DFT results

DFT (PBEsol) gives a (001) film of NiH (about 11 Å thick) a lattice constant a of 2.595 Å and a height between the outermost atoms of 9.524 Å. r2SCAN meta-GGA gives Sb(Ge) (site 3 of 4) in ordered PtGe₀.₅Si₀.₅ (Pm) (25% Sb substitution) a lattice constant a of 8.483 Å, a lattice constant b of 3.654 Å, a lattice constant c of 8.444 Å, a mean distance from the doped site to its 8 nearest neighbours of 2.842 Å and a change in volume per atom of 3.715 %. DFT (PBEsol) gives Cu₃AgI₄ (P4̄3m) a lattice constant a of 6.097 Å. r2SCAN meta-GGA gives Ca₃Cu₂O₄Cl₂ (I4/mmm) a lattice constant a of 3.836 Å and a lattice constant c of 21.53 Å. Experiment gives Ca3Cu2O4Cl2 (I4/mmm) a = 3.861 Å (powder). DFT (PBE) predicts that Sb(Sc) (site 1 of 2) in Na₂LiSc₃S₆ (P2/m) (on 1 of 6 sublattice sites) has a lattice constant a of 6.449 Å, a lattice constant b of 3.838 Å, a lattice constant c of 9.279 Å, a mean distance from the doped site to its 6 nearest neighbours of 2.765 Å and a change in volume per atom of 2.590 %. DFT (PBEsol) predicts that N substituting for C (site 3 of 5) in TaSi4C5 (R3m) (1 in 20) has a lattice constant a of 3.118 Å, a lattice constant c of 39.22 Å, a mean distance from the doped site to its 4 nearest neighbours of 1.935 Å and a change in volume per atom of -0.537 %. DFT (PBEsol) gives O(C) in NbMo₂CN₂ (P6̄m2) (on 1 of 4 sublattice sites) a lattice constant a of 2.893 Å, a lattice constant c of 8.490 Å, a mean distance from the doped site to its 6 nearest neighbours of 2.213 Å and a change in volume per atom of 0.332 %. DFT (PBEsol) gives C11b Cr2Al (I4/mmm) a lattice constant a of 2.921 Å, a lattice constant c of 8.574 Å, a density of 5.945 g/cm³, a mean distance to the nearest neighbour of 2.434 Å and a shortest distance between two atoms of 2.349 Å. Experiment gives Cr2Al (I4/mmm) a = 2.998, c = 8.63 Å (tetragonal) and a density of 5.633 g/cm³ (X-ray). r2SCAN meta-GGA predicts that AgPt₃Au₂ (C2) has a lattice constant a of 4.923 Å, a lattice constant b of 8.565 Å, a lattice constant c of 4.859 Å and a β of the conventional cell of 107.6 °. DFT (PBEsol) gives Pb(In) in InGaAl₂Sb₄ (P3m1) (on 1 of 4 sublattice sites) a lattice constant a of 4.418 Å, a lattice constant c of 14.56 Å, a mean distance from the doped site to its 4 nearest neighbours of 2.903 Å and a change in volume per atom of 1.058 %. DFT (PBE) gives sodium bismuth sulfide (R3̄m) a lattice constant a of 4.069 Å and a lattice constant c of 20.44 Å. DFT (PBE) gives N(C) (site 1 of 6) in SnSi₅C₆ (P3m1) (on 1 of 18 sublattice sites) a lattice constant a of 3.180 Å, a lattice constant c of 15.61 Å, a mean distance from the doped site to its 4 nearest neighbours of 1.952 Å and a change in volume per atom of -0.597 %.